Crystal  Space group  Case  Functional  Remark  Result
α-Ga2O3 (R-3c) with Al on 3.12% of the Ga sites (1.3×10²¹ cm⁻³)  -  periodic array of neutral dopants, at the undoped r2SCAN lattice, no spin-orbit coupling  HSE06 on r²SCAN geometries  not checked against measurements  folding-corrected conduction band slope dE/dk relative to the undoped band's, at the energy one electron per dopant would fill up to 0.99; retained spectral weight (unfolded conduction band, at the level for 1 electron/dopant) 99 %; Al-derived fraction of the conduction band (CB) at the nominal Fermi level for one electron per impurity 0.4 %; replaced-atom character of the undoped conduction band at the energy corresponding to a filling of one electron per dopant 1.6 %
slab model of the orthorhombic Pbcn Hf0.5Zr0.5O2 (110) surface (free-standing, 4 cation layers)  -  indexed on a 5.0 × 5.7 × 5.2 Å cell, Hf and Zr in alternate planes, with 3 H2O taken up on each face per 39 Å² cell  r²SCAN+rVV10  not checked against measurements; it may have no barrier to the lower form; some molecules are loosely bound and turn easily; sensitive to the arrangement of H; only metastable  cation interlayer distance d_1,2, counted from the higher-vacuum-level face 3.729 angstrom; cation interlayer distance d_2,3, counted from the higher-vacuum-level face 3.742 angstrom; cation interlayer distance d_3,4, counted from the higher-vacuum-level face 3.729 angstrom
surface reaction CH3OH* → CH3* + OH* on θ-phase CuAl2(101) (Al/Cu termination)  -  -  rev-vdW-DF2  -  C-O bond length in the transition state (breaking bond) 2.00 angstrom; magnitude of the imaginary frequency at the transition state in the rigid-slab approximation 490 cm-1; net adsorbate charge at the transition state from Bader analysis -0.54 e; ΔZPE‡ (forward) -0.11 eV
Ge(110) with a single hydrogen atom chemisorbed on each first-layer germanium atom  -  etch step (*Ge)(*GeH)2GeH + I(g) → (*Ge)(*GeH)2Ge• + HI(g) (I• taking H), 1.36 nm² cell  HSE06-D3(BJ)//r²SCAN+rVV10  this method missed its lab check on barriers; a barrierless path may exist; a lower path may exist; no saddle was found; semilocal DFT tends to lower or remove radicals' barriers  activation energy E_a with respect to the adsorbed reactant state 0.48 eV
product complex of the gas-phase ligand exchange SiH(CH3)2(N(CH3)2) + Al(CH3)3 → Si(CH3)3(N(CH3)2) + AlH(CH3)2  -  singlet  ωB97X-D3(BJ)  -  Al-H bond distance (bond that forms during the reaction) 1.61 angstrom; Al–H Mayer BO (bond made in the reaction) 0.92
a Si dangling bond (backed by three O) near the interface of SiO2 on Si(001) (model 3)  -  3.6 Å into the amorphous SiO2 from interface 2, total charge 0, reaction: Si-H + HCl → Si-Cl + H2  r²SCAN + harmonic transition-state theory  one path at one site in one model; only H's modes are counted; no tunnelling; not checked against measurements  KIE (k_H/k_D) of the forward reaction at 125 °C 2.4; KIE (k_H/k_D) of the forward reaction at 400 °C 1.9; KIE (k_H/k_D) of the reverse reaction at 125 °C 2.1; KIE (k_H/k_D) of the reverse reaction at 400 °C 2.1
CH4 on anatase TiO2(001) after fluorination, bearing 4.7 terminal F per square nanometre  -  coverage 0.78 per nm², intact  HSE06-D3//r²SCAN+rVV10  not checked against measurements; the real surface's reconstruction is left out  adsorbate binding energy E_b (more negative = stronger binding) -0.21 eV
otherwise H-covered diamond(001)-2×1  -  reaction C2H4(g) → C2H4* (addition to dangling bonds; one C atom bonds to each site) at the two atoms of one dimer (bare C and bare C), 1.01 nm² cell  RPBE//r²SCAN+rVV10  r2SCAN+rVV10 missed its lab check on barriers  energy barrier measured from the adsorbed state 2.11 eV; apparent barrier referenced to separated reactants 2.21 eV; reverse activation barrier E_a(rev) 4.36 eV; maximum uphill energy along the reaction pathway, from any state to any later one 2.21 eV
bare θ-TaN(0001), ending in Ta  -  surface Ta atom (bonded to 3 N, and to O of the adsorbate; level with the adsorbate-free surface's top heavy atom) beside reacted MeOH (split into CH3O (on Ta) and H (on Ta)), coverage 1.12 per nm²  RPBE ΔSCF on r²SCAN+rVV10 geometries  its lab check passed, but had no case like this; the surface is metastable, as it has a lower form; its calibration, in a metal, may not carry over; other products may be lower  Ta 4f7/2 binding energy (referenced to the Fermi level, calibrated to one measured line) 22.85 eV
bixbyite indium(III) oxide  -  nitrogen-for-oxygen substitution neighboring a magnesium-for-indium substitution, charge +2, C1 symmetry  r²SCAN  -  N-O bond distance at the defect site 1.262 angstrom; mean Mg–O distance (defect Mg to 3 O neighbours) 2.014 angstrom; total spin magnetic moment 2 μ_B
amorphous In-Ga-Zn-O (In:Ga:Zn = 2:1:3)  -  Zn atom (bonded to 4 O; to 5 O without the defect; 2.10 Å from the defect) at an O vacancy (charge +2; the missing O was bonded to 1 In, 1 Ga and 2 Zn; nearest metals Zn at 2.1 Å, Zn at 2.3 Å, In at 2.4 Å, Ga at 2.4 Å and Zn at 3.3 Å)  LAK on r²SCAN geometries  such values missed their lab check; a learned potential made the glass  QCC C_Q for Zn-67 25.2 MHz
reaction SiClF* → SiF* + Cl* on Si-terminated ZrSi2(021) (axes c < a < b)  -  -  RPBE//rev-vdW-DF2  the barrier may be too low, as DFT didn't follow the whole path; the saddle is mainly another motion than the bond's breaking  reaction barrier measured from the adsorbed reactant 0.38 eV
amorphous InGaZnO4 with 6.9 OH per nm²  -  band of the C-C stretch of CH3 bonded to C (mixed with the rock of CH3 bonded to C; antisymmetric N-C stretch of CH2 bonded to C and N; the higher in wavenumber of 2 such; one mode per cell) at the reacting site before the step O-SiH2(NEt2)* + H2O → O-SiH2(OH)* + HNEt2 (earlier: SiH2(NEt2)2 binds at O-H and loses NEt2 as HNEt2), 1.2 nm² cell  PBEsol  one small patch, and a learned potential made the glass  ⟨d⟩ of the stretching bonds 1.519 angstrom
amorphous In-Ga-Zn-O (In:Ga:Zn = 1:3:6)  -  O atom (bonded to 1 Ga and 3 Zn; 3.19 Å from the defect) at an O vacancy (charge +2; the missing O was bonded to 1 Ga and 2 Zn; nearest metals Zn at 1.8 Å, Ga at 2.4 Å, Zn at 2.5 Å, Zn at 2.7 Å and Ga at 2.8 Å)  HSE06 on r²SCAN geometries  such values missed their lab check; a learned potential made the glass; includes a lasting rearrangement of the glass  ¹⁷O quadrupolar coupling constant C_Q -2.86 MHz
hexagonal gallium nitride  P6_3mc  substitutional Cd on the Ga site at a pure-edge threading dislocation (b = a), Burgers vector 1/3⟨11-20⟩, line along [0001], glide plane (1-100), core structure: 8 ring, one defect per 10.4 Å of line  r²SCAN  this method missed its lab check in Si; the clean core has a lower form, which was corrected for  defect–dislocation interaction energy, attraction counted as positive, Fermi energy 0.5 eV above the valence band edge 2.22 eV; defect–dislocation interaction energy, attraction counted as positive, Fermi energy 2.03 eV above the valence band edge 2.00 eV
copper substituting for gallium near the interface of amorphous Al2O3 on amorphous InGa3Zn2O8  -  0.4 Å into the amorphous InGa3Zn2O8 from interface 1, at a site bonded to 4 O  HSE06  one site in one model; the glass itself may hold the carrier; not converged with the cell's size  thermodynamic charge-state transition energy (-1/-2) measured from the valence band top of amorphous InGa3Zn2O8 2.75 eV; (-1/-2) charge transition level below the CBM of amorphous InGa3Zn2O8 0.11 eV; thermodynamic charge-state transition energy (-1/-2) measured from the valence band top of amorphous Al2O3 2.49 eV; (-1/-2) charge transition level below the CBM of amorphous Al2O3 2.95 eV
Au at the Σ13 (320)[001] STGB in fcc Cu  -  one solute atom per 0.69 nm²  PBEsol  the same calculation in r2SCAN missed its lab check  impurity segregation energy from substitutional solution in bulk copper, energetically most favourable site (negative if bound) -0.63 eV
antipolar Pbca polymorph of HfO2 containing 6.25% yttrium in its cation sublattice and 3.12% hydrogen in its anion sublattice  -  stress-free, one quasi-random Hf30Y2O62H2 cell  r²SCAN  not checked against measurements  energy relative to the polar o-phase (Pca2_1) -12.0 meV per formula unit
B–H bond cleavage in adsorbed BH on Ir(100), leaving B* and H*  -  -  rev-vdW-DF2  the saddle is mainly another motion than the bond's breaking  B-H bond length in the transition state (breaking bond) 1.26 angstrom; magnitude of the imaginary frequency at the transition state in the rigid-slab approximation 550 cm-1; net adsorbate charge at the transition state from Bader analysis 0.12 e; ΔZPE‡ (forward) -0.05 eV
gaseous 1,3-butadiene  -  C atom (bonded to H and 2 C; one of 2 alike), isolated molecule  all-electron r²SCAN ΔSCF on r²SCAN+rVV10 geometries  -  ΔE_B(C 1s) relative to C bound to 4 H in CH4(g) -0.03 eV
zinc-blende gallium antimonide  -  titanium-for-gallium substitution, net spin 1 μB at charge 0 and 2 μB at charge -1  r²SCAN  from an extrapolated curve; such barriers missed their lab check, and real ones can be far lower  E_b,p (classical, CC diagram, q = -1 before capture) 0.74 eV
CH3CH(CH3)OH* → CH3CH(CH2)OH* + H* step on the (0001) facet of Ru precovered with 0.6 p-cymene per nm²  -  1.59 nm² cell, cymene: p-cymene  harmonic transition-state theory on optB88-vdW//rev-vdW-DF2  the same calculation in rev-vdW-DF2 missed its lab check on clean surfaces' barriers; any barrier to entering the layer is left out; may be too fast, as any rise to the separated fragments isn't counted  log10 of the probability of reaction per impinging gas molecule at 300 °C, provided the layer does not block it -2.5
aqueous-phase scission of the aluminum–nitrogen bond in AlCl2(H2O)-NH2 (a molecular model for AlN) by HF  -  3 further explicit waters, etchant at 1 mol/L, a path on which the metal first binds the new group  PBE0-D3(BJ)/SMD//B3LYP-D4  this method missed its lab check; the change with temperature is unreliable; the metal has fewer neighbors than in many solids, so may react far more easily than its film; the metal may hold too few waters; ωB97M-V's barriers on metals are below measured ones  log₁₀(k_TST/s⁻¹) per bond (80 °C, [etchant] = 1 M) 4.8
reaction Sc(N(CH3)2)3* → Sc(N(CH3)2)2* + N(CH3)2* on Al/Sc-terminated Al3Sc(111) precovered with 3.4 N(CH3)2 per nm²  -  2.03 nm² cell  harmonic transition-state theory on rev-vdW-DF2  this method missed its lab check on clean surfaces' barriers; the layer rearranges into a higher form than its reference, and a lower one may exist; may be too fast, as any rise to the separated fragments isn't counted  log10 of the probability of reaction per impinging gas molecule at 300 °C, provided the layer does not block it -6.9
reaction Ni(Cp)* → Ni* + (Cp)* on Al-terminated Ni2Al3(10-11)  -  -  r²SCAN+rVV10//rev-vdW-DF2  the same calculation in rev-vdW-DF2 missed its lab check; a much lower path may exist  reaction barrier measured from the adsorbed reactant 1.73 eV
gas-phase oxygen transfer Ir(Me-amd)(CO)2 + N2O → IrO(Me-amd)(CO)2 + N2  -  Me-amd: N,N'-dimethylacetamidinate  transition-state theory with Eckart tunneling on PBE0-D3(BJ)//ωB97X-D3(BJ)  the same calculation in ωB97M-V missed its lab check on rates; spin-contaminated; a far lower saddle may exist  log10 k at 100 °C (high-pressure limit, k in cm³ molecule⁻¹ s⁻¹) -37.8; log10 k at 200 °C (high-pressure limit, k in cm³ molecule⁻¹ s⁻¹) -32.6; log10 k at 300 °C (high-pressure limit, k in cm³ molecule⁻¹ s⁻¹) -29.3; log10 k at 400 °C (high-pressure limit, k in cm³ molecule⁻¹ s⁻¹) -26.9
clean C54-TiSi2(001)  -  Cl atom (bonded to Mo, and to Ti of the surface; one of 3 alike) of intact adsorbed MoOCl4, coverage 0.64 per nm²  PBEsol ΔSCF on r²SCAN+rVV10 geometries  not checked against measurements; the thin slab distorts; the surface is metastable, as it has a lower form; partly dissociated, with a bond stretched by over 18%; at best metastable, as a reacted form is lower  Cl 2p3/2 binding energy shift relative to Cl bonded to Mo in gas-phase MoOCl4 (work function of the adsorbate-free surface added) -3.35 eV
gas-phase ligand-exchange pathway from Co(tmeda)Cl2 + SiH(CH3)3 to CoH(tmeda)Cl + SiCl(CH3)3  -  tmeda: tetramethylethylenediamine  PW6B95-D3(BJ)//ωB97X-D3(BJ)  not checked against measurements  ΔH‡ for the quartet channel at T = 298 K referenced to the isolated reactants 93.0 kJ mol⁻¹
one rhenium atom on free-standing monolayer 1H-TaS2 with oxygen in place of one sulfur of the upper face  -  -  r²SCAN+rVV10 on rev-vdW-DF2 geometries  not checked against measurements; noisy, as this method makes the sheet falsely magnetic  E_a for penetration of the sheet from above, from the landing site 3.29 eV; crossing barrier from the lower face to the upper face, with the landed adatom as initial state 3.78 eV
gas-phase ion-pair formation e⁻ + MgCpCl → MgCl⁺ + Cp⁻ + e⁻  -  -  PBE0-D3(BJ)//ωB97X-D3(BJ)  not checked against measurements  thermodynamic energy threshold E_thr at 0 K 9.56 eV
zinc-blende indium phosphide  F-43m  migration of the Hf_In–V_In pair, path: the lowest for long-range travel, charge -2  r²SCAN  this method missed its lab check  minimum eigenvalue of ΔP_ij = P_ij(saddle) − ⟨P_ij(ground state)⟩, averaged over orientations, P being the elastic dipole tensor (positive for expansion) -3.0 eV; intermediate principal component of the activation elastic dipole, saddle point minus orientation-averaged ground state (positive if it expands the crystal) 0.6 eV; maximum eigenvalue of the elastic dipole difference P_saddle − ⟨P_gs⟩, with ⟨ ⟩ the average over orientations (positive = expansive) 4.3 eV
cubic boron nitride  -  silicon-for-boron substitution neighboring a silicon-for-boron substitution, charge +1, spin 1/2, about C2v symmetry, nucleus: N with 4 B at 1.57 to 1.58 Å, 2.93 Å from the atom with the most spin  DD-PBE0 on HSE06 geometries  -  a_iso(¹⁴N) 8.60 MHz; ¹⁴N anisotropic hyperfine constant b (A∥ = a + 2b) 0.76 MHz; ¹⁴N NQCC 0.43 MHz; atomic spin population (Voronoi partitioning) 0.018 electrons